Calculated properties

Task: estimate the r2SCAN result for SrLaPd4Si4 (P4/mmm).
Answer: volume-normalised absorption cross-section of a small spherical particle in water over 400–700 nm 30 μm²/μm³ and volume-normalised absorption cross-section of a small spherical particle in water over 700–1350 nm 5.7 μm²/μm³

Task: estimate the r2SCAN result for cubic CoIrCuSi (F-43m).
Answer: volume-normalised absorption cross-section of a small spherical particle in water over 400–700 nm 20 μm²/μm³ and volume-normalised absorption cross-section of a small spherical particle in water over 700–1350 nm 4.2 μm²/μm³

Q: What does r2SCAN give for orthorhombic AuTa<sub>2</sub>S<sub>4</sub> (Imm2)?
A: The volume-normalised absorption cross-section of a small spherical particle in water over 400–700 nm is 7.0 μm²/μm³ and the volume-normalised absorption cross-section of a small spherical particle in water over 700–1350 nm is 0.91 μm²/μm³.

Task: estimate the r2SCAN result for Mg6PtAu2 (Immm).
Answer: volume-normalised absorption cross-section of a small spherical particle in water over 400–700 nm 17 μm²/μm³ and volume-normalised absorption cross-section of a small spherical particle in water over 700–1350 nm 3.2 μm²/μm³